Task: estimate the r2SCAN meta-GGA result for K3MnGa2O6(OH)4 (space group C2).
Answer: E_form -1.6 eV/atom

Task: estimate the r2SCAN meta-GGA result for W7Ge3 (space group P4/nmm, No. 129).
Answer: E_form 0.1 eV/atom

Q: What does r2SCAN meta-GGA give for Re2Ru3Os2Ir5 (space group Pm, No. 6)?
A: The net magnetization is 0.0 Bohr magnetons per atom.

Task: estimate the r2SCAN meta-GGA result for ZrTcO4 (space group I-4m2, No. 119).
Answer: bulk modulus 181 GPa

Q: What does r²SCAN+U give for Cu3Be2O5 (space group P42/mmc, No. 131)?
A: The crystal density is 5.27 g/cm^3 and the energy relative to competing phases is 29 meV atom⁻¹.

Task: estimate the r2SCAN meta-GGA result for In2HfO5 (space group P-3m1, No. 164).
Answer: net magnetization 0.0 Bohr magnetons per atom

Q: What does r2SCAN meta-GGA give for ScAuSi (space group F-43m)?
A: The bulk modulus is 117 GPa.

Task: estimate the r2SCAN meta-GGA result for Ir4B (space group P21/m, No. 11).
Answer: mean atomic volume 13 Å3/atom

Task: estimate the r2SCAN meta-GGA result for Re5Os4B (space group P-6m2).
Answer: mean atomic volume 14 Å3/atom

Task: estimate the r²SCAN+rVV10 result for GeSb2Se5 (space group Pnma, No. 62).
Answer: theoretical lowest direct bandgap 0.54 eV

Q: What does r2SCAN meta-GGA give for NbMoSn2 (space group Pmma, No. 51)?
A: The crystal density is 7.11 g/cm^3, the energy relative to competing phases is 94 meV atom⁻¹, the E_coh is 4.65 eV/atom and the N(EF) is 0.50 per eV per atom.

Task: estimate the r2SCAN meta-GGA result for BaFeTe3 (space group P-1, No. 2).
Answer: theoretical band gap 0.0 eV

Task: estimate the r2SCAN meta-GGA result for SnGe (space group P63mc).
Answer: crystal density 5.53 g/cm^3, E_coh 3.52 eV/atom and N(EF) 0.01 per eV per atom

Task: estimate the r²SCAN+rVV10 result for Bi2RuO5 (space group P1, No. 1).
Answer: net magnetization 0.0 Bohr magnetons per atom

Q: What does r2SCAN meta-GGA give for CaSc2Ni (space group Pmc21, No. 26)?
A: The E_form is -0.2 eV/atom.

Q: What does r²SCAN+U give for CoMn2O5 (space group P-1, No. 2)?
A: The net magnetization is 0.4 Bohr magnetons per atom.

Task: estimate the r²SCAN+rVV10 result for Bi2CdHfS6 (space group Pbcn) (no spin).
Answer: theoretical band gap 2.0 eV

Q: What does r2SCAN meta-GGA give for BaCaPd2O5 (space group Cmc21)?
A: The crystal density is 6.35 g/cm^3, the energy relative to competing phases is 26 meV atom⁻¹ and the E_coh is 4.72 eV/atom.

Q: What does r2SCAN meta-GGA give for iron orthosilicate (Fe2SiO4) (space group I-42d, No. 122) (remark: not an altermagnet)?
A: The degree of spin polarisation of a current flowing in the best direction is 0.00 %, the max. AM spin splitting is 0.00 eV and the average altermagnetic (AM) splitting of opposite-spin bands is 0.000 eV.

Q: What does r²SCAN+rVV10 give for a (110)-oriented surface of barium chloride (BaCl2) (space group P42/mnm, No. 136)?
A: The surface energy is 0.3 J/m^2.

Q: What does r²SCAN+rVV10 give for Mn3CoSb5 (space group P63mc, No. 186)?
A: The mean atomic volume is 21 Å3/atom.

Q: What does r2SCAN meta-GGA give for La3Ru7 (space group P21/m)?
A: The E_form is -0.1 eV/atom.

Task: estimate the HSE06 hybrid DFT result for Mo3O5 (space group C2/c, No. 15).
Answer: crystal density 6.93 g/cm^3

Q: What does r2SCAN meta-GGA give for NiAl3SiN5 (space group P21, No. 4)?
A: The largest local moment is 1.43 μ_B, the magnetization is 0.00 T and the energy of the lowest non-ferromagnetic order relative to the ferromagnetic state is -32 meV per magnetic atom.